Y6P2TeS3 in C2/m was studied in r²SCAN, where its DOS(E_F) equals 0.31 per eV per atom.
Within r²SCAN+rVV10, Pr9Sb5O5 in P4/n, No. 85 is found to have a DOS(E_F) of 0.25 per eV per atom.
Within r²SCAN, Y6Au5Zn in Cmmm, No. 65 is found to have a DOS(E_F) of 0.51 per eV per atom.
Within r²SCAN, La2Y2In3 in Cmmm, No. 65 is found to have a DOS(E_F) of 0.59 per eV per atom.